{"compound": "4H-SiC", "system": "hydrogen-gallium pair (H_i–Ga_Si), k configuration on the Si sublattice, M(q = -1) = 1 μ_B, M(q = -2) = 0 μ_B", "method": "DD-r2SCAN + one-dimensional multiphonon theory with HSE06 coupling", "remark": "one charge is never the lowest (negative U); the pair isn't bound at some charges; from an extrapolated curve; other routes probably dominate; such values missed their lab check badly, and real capture can be far faster", "direct multiphonon capture cross-section at 300 K (hole capture at charge -2) [cm²]": 2.3e-18}
{"compound": "ZnGaInO4", "space_group": "P2/m", "system": "vacancy-hafnium pair (V_Ga–Hf_In), with an ordered cation distribution, In sublattice site surrounded by 6 O at 2.19 Å on average, net spin moment 1 μB when the charge is -1 and 0 μB when it is -2", "method": "HISS + one-dimensional multiphonon theory with HSE06 coupling", "remark": "from an extrapolated curve; such values missed their lab check badly, and real capture can be far faster", "direct multiphonon capture cross-section at 300 K (hole capture at charge -2) [cm²]": 4.8e-15}